First-principles data

compound, symmetry, theory, calculated Eg (direct) [eV]
SnOsS, P21/c, HSE06, 0.78
Cs2GeI2Br2, "I4/mmm, #139", HSE06, 1.76
Th(SO4)(SeO4), "I-4m2, #119", HSE06, 6.29
Ba2AlTaO6 (barium aluminum tantalate), "Fm-3m, #225", r2SCAN, 4.12
NaLiCa2F6, Cmc21, HSE06, 8.74
K2Si3Cl14, "Pm, #6", r2SCAN+rVV10, 4.55
Li2NiW2O8, P-1, PBE, 1.46
Ba2AgO3Br, Cmcm, HSE06, 1.54
anti-PbCl2-type dicesium selenide, -, HSE06, 2.89
LiReO4, Cmcm, HSE06, 5.37
BaC2 (barium dicarbide), "C2/c, #15", HSE06, 3.26
CrVWO6, "P4_2nm, #102", r2SCAN, 0.56